DFT results

- a Si dangling bond (backed by two O and one Si) near the interface of SiO2 on Si(111), 1.4 Å into the amorphous SiO2 from interface 1, total charge 0, reaction: Si• + HF → Si-F + H: HSE06 (remark: one path at one site in one model; not checked against measurements) reaction energy for infinitely separated reactants and products -0.59 eV
- amorphous phase of In-Ga-Zn-O with 5:1:6 cation stoichiometry, O atom (bonded to 1 In and 3 Zn; 3.18 Å from the defect) at an O vacancy holding one H (charge +1; as H on metal; the missing O was bonded to 3 In and 1 Zn; nearest metals Zn at 2.0 Å, In at 2.3 Å, In at 2.4 Å, In at 2.8 Å and In at 2.8 Å): LAK on r²SCAN geometries (remark: such values missed their lab check; a learned potential made the glass) C_Q (e²qQ/h) of ¹⁷O -2.61 MHz
- gaseous WCl4(OiPr)2⁻, doublet, anion of: tetrachlorodiisopropoxotungsten: ωB97X-D3(BJ) zero-point vibrational energy 5.534 eV
- gas-phase ligand exchange Sb(N(CH3)2)3 + Al(CH3)3 → Sb(N(CH3)2)2(CH3) + Al(N(CH3)2)(CH3)2: transition-state theory with Eckart tunneling on r²SCAN-D4//ωB97X-D3(BJ) (remark: not checked against measurements; overstated, as the saddle lies below the reactants) log10 rate constant (cm3 molecule-1 s-1, 100 °C, high-P limit) -14.0, log10 rate constant (cm3 molecule-1 s-1, 200 °C, high-P limit) -14.5, log10 rate constant (cm3 molecule-1 s-1, 300 °C, high-P limit) -14.7, log10 rate constant (cm3 molecule-1 s-1, 400 °C, high-P limit) -14.8
- NH2/NH-terminated β-Si3N4(0001) (6.0 NH2 nm⁻², 6.0 NH nm⁻²), gain peak (mostly the antisymmetric deformation of CH3 bonded to C) in the infrared difference spectrum (after less before, reacting groups only, field normal to the surface, 20 cm-1 line width) of the step N-H* + Si(nPr)(OMe)3 → N-Si(nPr)(OMe)2* + MeOH, lateral cell size 1.5 nm²: r²SCAN+rVV10 (remark: such values missed their lab check in r2SCAN+rVV10; the product may have lower forms) ω_harm 1482 1/cm
- monoclinic ZrO2 [P21/c], Al on Zr's site next to Hf on Zr's site, charge 0, spin 1/2, about C1 symmetry, nucleus: Hf with 7 O at 2.04 to 2.27 Å, part of the defect, 5.68 Å from the atom with the most spin: HSE06 (remark: a lower, rearranged state exists; the isotropic part lacks core polarization) ¹⁷⁷Hf principal hyperfine coupling constant (smallest in magnitude) -0.01 MHz, intermediate-magnitude principal value of the ¹⁷⁷Hf hyperfine tensor -0.04 MHz, ¹⁷⁷Hf HFC principal value A_ii (greatest in magnitude) -0.06 MHz
- monoclinic HfO2 [P21/c], interstitial W, net spin 1 μB at charge +3 and 0 μB at charge +2: r2SCAN configuration coordinate displacement ΔQ for the +3/+2 transition 2.53 amu^½ Å, maximum displacement of any atom between the q = +3 and q = +2 geometries 0.11 Å
- Ge, substitutional tantalum atom, +1 charge state, Ta relaxes to an interstitial-like position next to the vacated site: r2SCAN Ta off-site displacement Δr 2.20 Å
- SiHI2 adsorbed on Si-terminated C54-TiSi2(111) precovered with 1.7 C6H6 per nm², 1.82 nm² cell: rev-vdW-DF2 (remark: this method missed its lab check on clean surfaces) energy of formation from HI(g), SiH4(g) and H2(g) -2.75 eV
- GaAs, platinum substitutional on gallium, charge +1, spin 1, about Cs symmetry, nucleus: As with 4 Ga at 2.45 to 2.46 Å, 6.2 Å from the atom with the most spin, mean of 2 alike, the higher in isotropic coupling's size of 2 such: DD-PBE0 on HSE06 geometries (remark: the ground state is unsure; sensitive to the k-mesh) ⁷⁵As nuclear quadrupole coupling constant 13.9 MHz, Voronoi spin population of the atom 0.026 electrons
- short-circuited VN(111)/ZnO(0001)/VN(111) capacitor with a wurtzite film and N-terminated electrodes, 8 cation planes thick, rock-salt VN strained to fit the film, abrupt single-domain model, at the interface that the polarization points away from: r²SCAN+rVV10 (remark: not checked against measurements; an electrode reconstructed) N_contacts/A for O(film)–V(electrode) 3.7 per nm², shortest O(film)–V(electrode) distance 1.76 Å, mean interfacial bond length between film O and electrode V 1.76 Å, N_contacts/A for Zn(film)–V(electrode) 11.1 per nm², shortest Zn(film)–V(electrode) distance 3.18 Å, mean interfacial bond length between film Zn and electrode V 3.20 Å
- gas-phase proton-transfer reaction Sn(OH)Cl + H2O → Sn(OH)2 + HCl: collision-limit rate theory on ωB97M-V//ωB97X-D3(BJ) (remark: this method missed its lab check on rates; no saddle was found, and the real rate may be far lower) log10 of an upper limit on the rate constant (cm³ molecule⁻¹ s⁻¹) at 100 °C in the high-pressure limit -18.7, log10 of an upper limit on the rate constant (cm³ molecule⁻¹ s⁻¹) at 200 °C in the high-pressure limit -16.8, log10 of an upper limit on the rate constant (cm³ molecule⁻¹ s⁻¹) at 300 °C in the high-pressure limit -15.5, log10 of an upper limit on the rate constant (cm³ molecule⁻¹ s⁻¹) at 400 °C in the high-pressure limit -14.6